Q: What does PET-OMAD-S (machine-learned potential) give for GePd2Si (#4) (-1.6% biaxial strain parallel to (001)) (remark: doubtful: it relaxed to a cell whose proportions differ from the given one's by over 8%)?
A: The total energy per atom referenced to zero strain is 3.297 meV per atom and the half-trace of the in-plane stress tensor (compression negative) is -1.942 GPa.

Task: estimate the PBE result for a 2D slab of PtSSe (+3% in-plane biaxial strain).
Answer: total energy per atom referenced to zero strain 19.80 meV per atom and average in-plane stress (tensile positive) 2.745 N/m

Q: What does EAM (force field) give for AgAu2Co (#12) (-0.8% [100] uniaxial strain)?
A: The total energy per atom referenced to zero strain is 0.415 meV per atom and the uniaxial stress σ (positive in tension) is -1.082 GPa.

Q: What does PET-OMAD-S (machine-learned potential) give for a 2D slab of HfS2Se2Sn (uniaxially strained in-plane by +1%, normal to a shortest lattice vector)?
A: The total energy per atom referenced to zero strain is 0.699 meV per atom and the 2D uniaxial stress σ (positive in tension) is 0.544 N/m.

Q: What does PBEsol give for Ge3N8Si3 (#6) (-0.5% biaxial strain parallel to (100))?
A: The total energy per atom referenced to zero strain is 0.803 meV per atom and the half-trace of the in-plane stress tensor (compression negative) is -2.044 GPa.

Task: estimate the MACE-MPA-0+D3(BJ) (machine-learned potential) result for AlGa2InO6 (#146) (-1.5% biaxial strain parallel to (0001)).
Answer: total energy per atom referenced to zero strain 6.201 meV per atom and half-trace of the in-plane stress tensor (compression negative) -6.658 GPa

Q: What does PET-OMat-S (machine-learned potential) give for CoAuGe2 (Pmn21) (-4.5% uniaxial strain along [100], other dimensions held)?
A: The total energy per atom referenced to zero strain is 14.98 meV per atom and the uniaxial stress σ (positive in tension) is -6.976 GPa.

Q: What does WC give for GeSb2Te4 (#166) (-0.5% biaxial strain parallel to (0001))?
A: The total energy per atom referenced to zero strain is 0.290 meV per atom and the half-trace of the in-plane stress tensor (compression negative) is -0.379 GPa.

Task: estimate the MACE-MPA-0 (machine-learned potential) result for a 2D slab of ReS4V (uniaxial ε = +1.5% along the shortest lattice translation).
Answer: total energy per atom referenced to zero strain 6.228 meV per atom and 2D uniaxial stress σ (positive in tension) 2.022 N/m

Task: estimate the r2SCAN result for LaRbS2 (#166) ((10-10) plane strained biaxially by +2.4%, remaining dimensions unchanged).
Answer: total energy per atom referenced to zero strain 9.695 meV per atom and half-trace of the in-plane stress tensor (compression negative) 1.977 GPa

Task: estimate the PBEsol result for Pb6SSe3Te2 (Pm) (-1.5% uniaxial strain along [001]).
Answer: total energy per atom referenced to zero strain 0.931 meV per atom and uniaxial stress σ (positive in tension) -0.654 GPa

Q: What does PBE give for Cu5Mg2 (#139) (+3% biaxial strain parallel to (001)) (remark: doubtful)?
A: The total energy per atom referenced to zero strain is 6.302 meV per atom.